| compound | system | method | remark | result |
|---|---|---|---|---|
| amorphous aluminum-oxygen (40 at.% Al and 60 at.% O) | B at the Al position | HSE06 | this method missed its lab check; a learned potential made the glass; only 3 of 6 sites gave a value | standard deviation of the vertical +1 → 0 trap level above the valence band edge, taken over sites 0.13 eV; standard deviation of the vertical -1 → 0 trap level above the valence band edge, taken over sites 0.49 eV |
| amorphous B–N (59 at.% B and 41 at.% N, mass density 3.486 g cm⁻³) | - | r²SCAN+rVV10 | a learned potential made the glass; the glass is under strong stress; this method failed its lab check; its conductivities tend to be low | thermal conductivity at 600 K from Allen-Feldman theory 3.87 W m-1 K-1 |
| Co–Fe–Ta–Nb glass (50 at.% Co, 21 at.% Fe, 17 at.% Ta and 12 at.% Nb) | - | r2SCAN | a learned potential made the glass | mass density 10.5 g/cm^3 |
| amorphous Al0.57B0.35Si0.08Ox | - | r²SCAN+rVV10 | a learned potential made the glass; this method failed its lab check; its conductivities tend to be low | Allen-Feldman thermal conductivity at 300 K 1.03 W m-1 K-1; thermal diffusivity α at 300 K 0.468 mm²/s |
| amorphous Si2N2O | Pb on Si's site | HSE06 | this method failed its lab check in oxides; a learned potential made the glass; the carrier often lies away from the defect | CTL standard deviation across sites, (+1/0), relative to E_VBM 0.35 eV |
| amorphous La-Al-O-N (cation ratio La:Al = 82:18, N/(N+O) = 0.22) | - | r²SCAN+rVV10 | a learned potential made the glass | mass density 5.843 g/cm^3; modulus of elasticity 79.159 GPa; mean cation coordination number 5.676; average bond length 2.386 angstrom; formation energy -3.067 eV atom⁻¹ |
| amorphous indium tin oxide (In0.55Sn0.45O1.725) | - | r²SCAN+rVV10 | a learned potential made the glass; this method failed its lab check; its conductivities tend to be low | thermal conductivity at 100 K from Allen-Feldman theory 0.439 W m-1 K-1; thermal conductivity at 150 K from Allen-Feldman theory 0.578 W m-1 K-1; thermal conductivity at 200 K from Allen-Feldman theory 0.675 W m-1 K-1; thermal conductivity at 250 K from Allen-Feldman theory 0.743 W m-1 K-1; thermal conductivity at 400 K from Allen-Feldman theory 0.849 W m-1 K-1; thermal conductivity at 500 K from Allen-Feldman theory 0.881 W m-1 K-1 |
| amorphous hafnium titanium silicon oxide (Ti/(Hf+Ti+Si) = 0.13, Si/(Hf+Ti+Si) = 0.1) | - | r²SCAN+rVV10 | a learned potential made the glass; this method failed its lab check; its conductivities tend to be low | Allen-Feldman thermal conductivity at 300 K 0.791 W m-1 K-1; thermal diffusivity α at 300 K 0.319 mm²/s |
| amorphous Fe46Ni39B15 | - | r2SCAN | a learned potential made the glass; some cells are partly ordered | cv (harmonic, 100 K) 0.237 J/(g K); cv (harmonic, 150 K) 0.330 J/(g K); cv (harmonic, 200 K) 0.383 J/(g K); cv (harmonic, 250 K) 0.415 J/(g K); cv (harmonic, 300 K) 0.435 J/(g K); cv (harmonic, 400 K) 0.459 J/(g K) |
| amorphous Ge–As–Se (15 at.% Ge, 35 at.% As and 50 at.% Se) | - | r²SCAN+rVV10 | a learned potential made the glass; this method failed its lab check; its conductivities tend to be low | Allen-Feldman thermal conductivity at 300 K 0.153 W m-1 K-1; thermal diffusivity α at 300 K 0.112 mm²/s |
| amorphous indium-oxygen (40 at.% In and 60 at.% O) | N interstitial, mean over sites | HSE06 | this method failed its lab check; a learned potential made the glass; often metastable | ε(-/3-) − Ev 2.60 eV; Ec − ε(-/3-) -0.50 eV |
| amorphous Ti0.65Al0.35Ox | - | r²SCAN+rVV10 | a learned potential made the glass | mass density 3.665 g/cm^3; modulus of elasticity 138.442 GPa; mean cation coordination number 5.251; average bond length 1.899 angstrom; formation energy -3.266 eV atom⁻¹ |